DFT results

When zinc silicon nitride (ZnSiN2) (R-3m) (on the lattice of ZnGeN2) is calculated with DFT-PBEsol, the ⟨d_NN⟩ is 2.055 Å and the avg. NN distance at the Si site (6 neighbors) is 1.984 Å.

We ran DFT-PBE on Ca3CdF8 (Cmmm) (-3% uniaxial strain along [001], other dimensions held) and found that its ⟨d_NN⟩ is 2.345 Å, its shortest Ca–neighbor distance in the first coordination shell is 2.344 Å and its first-shell Ca bond distance (max.) is 2.380 Å.

When Ba2ZrTiO6 (Pmm2) (-2.25% biaxial strain in the (001) plane, other dimensions held) is calculated with DFT-PBE, the ⟨d_NN⟩ is 2.130 Å, the shortest O–neighbor distance in the first coordination shell is 1.825 Å and the first-shell O bond distance (max.) is 2.151 Å.

We ran DFT-PBEsol on InAlAsSb (R3m) (+2.25% shear strain between [0001] and [11-20]) and found that its ⟨d_NN⟩ is 2.608 Å, its shortest Al–neighbor distance in the first coordination shell is 2.568 Å and its first-shell Al bond distance (max.) is 2.658 Å.

When Au2CoIn (P3m1) (on the lattice of Au2AgIn) is calculated with DFT-PBEsol, the ⟨d_NN⟩ is 2.788 Å and the avg. NN distance at the Co site (12 neighbors) is 2.868 Å.

We ran DFT (LDA) on C54 titanium disilicide (Fddd) (+2% biaxial strain in the (001) plane, other dimensions held) and found that its ⟨d_NN⟩ is 2.527 Å, its shortest Ti–neighbor distance in the first coordination shell is 2.534 Å and its first-shell Ti bond distance (max.) is 2.780 Å.

We ran DFT-PBEsol on PdCoOSe (R3m) (on the lattice of PdCoOTe) and found that its ⟨d_NN⟩ is 2.136 Å and its avg. NN distance at the Se site (4 neighbors) is 2.557 Å.

When Mg2YTaO6 (P4/mmm) (on the lattice of Mg2ScTaO6) is calculated with DFT (r2SCAN), the ⟨d_NN⟩ is 2.060 Å and the avg. NN distance at the Y site (6 neighbors) is 2.018 Å.

When a 2D form of Sn3Se5S (+2% biaxial strain in its plane) is calculated with DFT-PBEsol, the ⟨d_NN⟩ is 2.675 Å, the geometric thickness (center to center of the outermost atoms) is 3.140 Å, the shortest Sn–neighbor distance in the first coordination shell is 2.614 Å and the first-shell Sn bond distance (max.) is 2.736 Å.

We ran DFT-PBEsol on manganese disulphide (MnS2) (Fd-3m) (+1.5% uniaxial strain along [111], other dimensions held) and found that its ⟨d_NN⟩ is 2.307 Å, its shortest Mn–neighbor distance in the first coordination shell is 2.304 Å and its first-shell Mn bond distance (max.) is 2.312 Å.

When CaZrPd4Bi2 (R-3m) (+1.5% biaxial strain in the (0001) plane, other dimensions held) is calculated with DFT-PBEsol, the ⟨d_NN⟩ is 2.778 Å, the shortest Bi–neighbor distance in the first coordination shell is 2.795 Å and the first-shell Bi bond distance (max.) is 3.487 Å.

When SrCdZnAs2 (P3m1) (+3% biaxial strain in the (0001) plane, other dimensions held) is calculated with DFT-PBEsol, the ⟨d_NN⟩ is 2.783 Å, the shortest Sr–neighbor distance in the first coordination shell is 3.178 Å and the first-shell Sr bond distance (max.) is 3.208 Å.

When MgNi3O4 (R-3m) (+2.4% biaxial strain in the (11-20) plane, other dimensions held) is calculated with DFT-PBEsol, the ⟨d_NN⟩ is 2.092 Å, the shortest Mg–neighbor distance in the first coordination shell is 2.092 Å and the first-shell Mg bond distance (max.) is 2.117 Å.

When Cs2SnGeBr6 (P4/mmm) (+1.5% shear strain between [100] and [001]) is calculated with DFT-PBEsol, the ⟨d_NN⟩ is 3.011 Å, the shortest Sn–neighbor distance in the first coordination shell is 2.817 Å and the first-shell Sn bond distance (max.) is 2.898 Å.

We ran DFT-PBEsol on InAlO3 (P63/mmc) (+1% uniaxial strain along [0001], other dimensions held) and found that its ⟨d_NN⟩ is 1.948 Å, its shortest In–neighbor distance in the first coordination shell is 2.181 Å and its first-shell In bond distance (max.) is 2.181 Å.

When Ga3NPAs (P3m1) (+2.4% biaxial strain in the (11-20) plane, other dimensions held) is calculated with DFT-PBE, the ⟨d_NN⟩ is 2.231 Å, the shortest N–neighbor distance in the first coordination shell is 1.995 Å and the first-shell N bond distance (max.) is 2.345 Å.

When TaCoCu (Cmcm) (+3% shear strain between [001] and [010]) is calculated with DFT-PBEsol, the ⟨d_NN⟩ is 2.473 Å, the shortest Cu–neighbor distance in the first coordination shell is 2.324 Å and the first-shell Cu bond distance (max.) is 2.403 Å.

When tungstia (WO3) (Cmcm) (+4.5% shear strain between [001] and [100]) is calculated with DFT-PBE (remark: doubtful), the ⟨d_NN⟩ is 1.823 Å and the shortest O–neighbor distance in the first coordination shell is 1.794 Å.

When Pb6SSe2Te3 (C2) (+2.4% biaxial strain in the (100) plane, other dimensions held) is calculated with DFT-PBE, the ⟨d_NN⟩ is 3.017 Å, the shortest Pb–neighbor distance in the first coordination shell is 2.841 Å and the first-shell Pb bond distance (max.) is 3.625 Å.

When Au2Cu (P-3m1) (+1.5% biaxial strain in the (0001) plane, other dimensions held) is calculated with DFT-PBE, the ⟨d_NN⟩ is 2.698 Å, the shortest Au–neighbor distance in the first coordination shell is 2.698 Å and the first-shell Au bond distance (max.) is 3.018 Å.

When W2TeO9 (P4/mmm) (+2% biaxial strain in the (001) plane, other dimensions held) is calculated with DFT (r2SCAN), the ⟨d_NN⟩ is 1.911 Å, the shortest Te–neighbor distance in the first coordination shell is 1.883 Å and the first-shell Te bond distance (max.) is 1.934 Å.

When ZrHf3Si4 (Pmm2) (on the lattice of ZrTi3Si4) is calculated with DFT (LDA), the ⟨d_NN⟩ is 2.590 Å and the avg. 1NN shell distance (Hf site) is 2.776 Å.

We ran DFT-PBEsol on MgLa2Ni2 (P4/mbm) (+2% biaxial strain in the (001) plane, other dimensions held) and found that its ⟨d_NN⟩ is 2.832 Å, its shortest La–neighbor distance in the first coordination shell is 2.969 Å and its first-shell La bond distance (max.) is 2.973 Å.

When Pb2GeSiO8 (C2/m) (on the lattice of Sn2GeSiO8) is calculated with DFT-PBE, the ⟨d_NN⟩ is 1.855 Å and the avg. NN distance at the Pb site (6 neighbors) is 2.121 Å.

When a 2D form of TaNbS2Se2 (+1.6% biaxial strain in its plane) is calculated with DFT (LDA), the ⟨d_NN⟩ is 2.495 Å, the geometric thickness (center to center of the outermost atoms) is 3.354 Å, the shortest Se–neighbor distance in the first coordination shell is 2.579 Å and the first-shell Se bond distance (max.) is 2.586 Å.

When Ga3SbN4 (P-43m) (on the lattice of Ga3AlN4) is calculated with DFT-PBEsol, the ⟨d_NN⟩ is 1.913 Å and the avg. NN distance at the Sb site (4 neighbors) is 2.094 Å.

We ran DFT-PBEsol on ScPb2SbO6 (P4/mmm) (-3% uniaxial strain along [110], other dimensions held) and found that its ⟨d_NN⟩ is 2.136 Å, its shortest Sc–neighbor distance in the first coordination shell is 2.011 Å and its first-shell Sc bond distance (max.) is 2.092 Å.

When Cu2ScGaO4 (Imm2) (on the lattice of Cu2InGaO4) is calculated with DFT (r2SCAN), the ⟨d_NN⟩ is 1.911 Å and the avg. NN distance at the Sc site (6 neighbors) is 2.131 Å.

When GaInAsBi (P3m1) (+2% biaxial strain in the (11-20) plane, other dimensions held) is calculated with DFT (LDA), the ⟨d_NN⟩ is 2.587 Å, the shortest In–neighbor distance in the first coordination shell is 2.660 Å and the first-shell In bond distance (max.) is 2.923 Å.

When a 2D form of Sn2CrWTe6 is calculated with DFT-PBEsol, the ⟨d_NN⟩ is 2.739 Å, the geometric thickness (center to center of the outermost atoms) is 3.440 Å, the cell length a is 6.978 Å and the avg. NN distance at the Sn site (4 neighbors) is 2.825 Å.

We ran DFT (r2SCAN) on IrMoO5 (Pmma) (+3.6% shear strain between [001] and [010]) (remark: doubtful) and found that its ⟨d_NN⟩ is 1.890 Å and its shortest O–neighbor distance in the first coordination shell is 1.834 Å.

When Ga5AsSb4 (P4/mmm) (on the lattice of In5AsSb4) is calculated with DFT (LDA), the ⟨d_NN⟩ is 2.982 Å and the avg. NN distance at the Ga site (14 neighbors) is 3.395 Å.